DFT results

| formula | symmetry | case | method | remark | result | experiment |
|---|---|---|---|---|---|---|
| monoclinic ordered MoSe<sub>1.25</sub>S<sub>0.75</sub> | Cm | uniaxial [010] strain of +0.5% | GFN1-xTB (tight binding) | - | theoretical minimum direct energy gap 1.261 eV | - |
| ReMoSe<sub>4</sub> | - | nanosheet | GGA-PBEsol | - | density of electronic states g(E) within roughly 0.2 eV on either side of the Fermi level 0.421 states/eV per atom | - |
| GeZnO2 | R-3m | - | GGA-PBEsol | - | theoretical minimum direct energy gap 0.590 eV | - |
| diamond (C) | - | P = 6 GPa | GGA-PBE | - | average electron effective mass 0.40 m_0 | C (diamond, Fd-3m) at ambient pressure: electron mass 0.386 m_e (single crystal, conductivity, time-resolved cyclotron resonance) |
| SrTaNO2 | Ama2 | - | GGA-PBEsol | - | ΔE<sub>f</sub> -2.50 eV per atom | - |
| monoclinic Ag<sub>2</sub>Cu<sub>3</sub>NiSn<sub>2</sub> | Pm | - | r2SCAN meta-GGA | - | density of electronic states g(E) within roughly 0.2 eV on either side of the Fermi level 0.327 states/eV per atom | - |
| CsCl-type SiRu | - | (001) in-plane biaxial strain of +1.6%, no out-of-plane cell relaxation | GGA-PBEsol | - | density of electronic states g(E) within roughly 0.2 eV on either side of the Fermi level 0.126 states/eV per atom; strain energy 12.77 meV/atom; mean in-plane stress σ<sub>∥</sub> (positive = tensile) 10.03 GPa | - |
| LaSi2TaO8 | I-4m2 | at 5 GPa | SevenNet-0+D3(BJ) (machine-learned potential) | without LO-TO splitting | top zone-centre optical mode 1063 1/cm | - |
| orthorhombic TiTaAl<sub>6</sub> | Cmmm | - | DFT-LDA | - | theoretical E<sub>g</sub> 0.00 eV | - |
| monoclinic PtPdNi<sub>2</sub> | Cm | treated as non-magnetic | GGA-PBEsol | - | a-axis lattice constant 8.830 angstrom; lattice parameter b 2.675 angstrom; c-axis length 4.411 angstrom; theoretical density 13.77 g cm⁻³; average nearest-neighbour interatomic distance 2.517 angstrom | - |
| monoclinic Na<sub>2</sub>CaSnO<sub>4</sub> | C2/m | (010) in-plane biaxial strain of +1.6%, no out-of-plane cell relaxation | HSE06@PBE | - | theoretical E<sub>g</sub> 3.61 eV | - |
| tetragonal Ba<sub>3</sub>O<sub>2</sub>S | I4/mmm | - | HSE06@PBE | - | theoretical minimum direct energy gap 3.120 eV | - |